{"compound": "a single Al adatom at an A step (with a square microfacet), with Zn in every second site of its edge, of Al(111)", "method": "RPBE", "remark": "the same calculation in r2SCAN+rVV10 missed its lab check on metal adatoms; the adatom is metastable, as it's lower once it enters or rearranges the surface; the added element's arrangement is assumed", "adsorption energy at the step's foot, from the free atom (negative if bound) [eV]": -3.046}
{"compound": "gallium(III) arsenide (GaAs)", "system": "complex of beryllium on the gallium site and silicon on the gallium site, charge 0, Cs symmetry, local vibrational mode: the 4th highest of 6", "method": "r²SCAN", "isotope shift of the harmonic wavenumber (³⁰Si in place of ²⁸Si at the defect's Si) [cm-1]": -10.2}